{"compound": "Mg2Ta2Ir3", "space_group": "#166", "system": "neutral Ta_{Mg}, 28-atom host supercell, chemical potentials taken from the elemental phases", "method": "r²SCAN+SOC", "remark": "doubtful: it includes the strain energy of another functional's geometry", "E_f [eV]": 0.50}
{"compound": "Sc3Pd12Sb", "space_group": "#123", "system": "neutral Sc_{Pd} (site 4 of 5), 32-atom host supercell, chemical potentials taken from the elemental phases", "method": "r²SCAN+D3(BJ)-ATM", "E_f [eV]": -0.07}
{"compound": "Ti3MnPt12", "space_group": "#123", "system": "neutral V_{Pt} (site 3 of 5), 32-atom host supercell, chemical potentials taken from the elemental phases", "method": "GAM", "remark": "doubtful: it includes the strain energy of another functional's geometry", "E_f [eV]": 2.29}
{"compound": "Ca2GaBi4", "space_group": "#139", "system": "neutral Ga_{Bi}, 28-atom host supercell, chemical potentials taken from the elemental phases", "method": "MS0", "remark": "doubtful: it includes the strain energy of another functional's geometry", "E_f [eV]": 0.71}
{"compound": "BaCu2Al3", "space_group": "#191", "system": "neutral Cu_{Al}, 36-atom host supercell, chemical potentials taken from the elemental phases", "method": "r2SCAN", "E_f [eV]": 0.68}
{"compound": "Mg6Ga5Al", "space_group": "#71", "system": "neutral V_{Ga} (site 3 of 3), 36-atom host supercell, chemical potentials taken from the elemental phases", "method": "HSE06", "remark": "doubtful: it includes the strain energy of another functional's geometry", "E_f [eV]": 1.03}
{"compound": "Sc8Ta", "space_group": "#139", "system": "neutral V_{Sc} (next to 11 Sc and 1 Ta), Ta-rich environment, 27 atoms per supercell", "method": "HSE06", "remark": "doubtful: it includes the strain energy of another functional's geometry", "E_f [eV]": 1.96}
{"compound": "TaNb2Mo2Si10", "space_group": "Fmmm", "system": "neutral Nb-on-Mo antisite, 45-atom cell, from the pure elements", "method": "PET-OMat-S (machine-learned potential)", "E_f [eV]": 0.14}
{"compound": "YCu3Al2", "space_group": "#191", "system": "neutral N_{i}, 36-atom host supercell, chemical potentials taken from the elemental phases", "method": "LDA", "remark": "doubtful: it includes the strain energy of another functional's geometry", "E_f [eV]": -1.86}
{"compound": "Nb3Ru5B2", "space_group": "#127", "system": "neutral O_{i}, 40-atom host supercell, chemical potentials taken from the elemental phases", "method": "BEEF-vdW", "remark": "doubtful: it includes the strain energy of another functional's geometry", "E_f [eV]": -0.27}
{"compound": "In5GaS8", "space_group": "#82", "system": "neutral Ga_{i}, 28-atom host supercell, chemical potentials taken from the elemental phases", "method": "PBEsol", "E_f [eV]": 0.70}
{"compound": "Ti3Al3Si2C4", "space_group": "#164", "system": "neutral Al_{Ti} (6-fold site), 48-atom host supercell, chemical potentials taken from the elemental phases", "method": "WC", "remark": "doubtful: it includes the strain energy of another functional's geometry", "E_f [eV]": 2.52}
{"compound": "Be2Hf", "space_group": "#191", "system": "neutral N_{i}, Hf-rich environment, 36 atoms per supercell", "method": "HSE06", "remark": "doubtful: it includes the strain energy of another functional's geometry", "E_f [eV]": -2.12}
{"compound": "Ni5Cu3In4", "space_group": "#10", "system": "neutral V_{Cu} (next to 2 Cu, 4 In and 6 Ni), 24-atom host supercell, chemical potentials taken from the elemental phases", "method": "HSE06", "remark": "doubtful: it includes the strain energy of another functional's geometry", "E_f [eV]": 1.09}
{"compound": "CaRu2P2", "space_group": "#139", "system": "neutral V_{Ru}, 25-atom host supercell, chemical potentials taken from the elemental phases", "method": "optB88-vdW", "remark": "doubtful: it includes the strain energy of another functional's geometry", "E_f [eV]": 1.42}
{"compound": "PtNi2Sn4", "space_group": "#166", "system": "neutral Pt_{Sn} (10-fold site), 28-atom host supercell, chemical potentials taken from the elemental phases", "method": "PBEsol", "E_f [eV]": 0.42}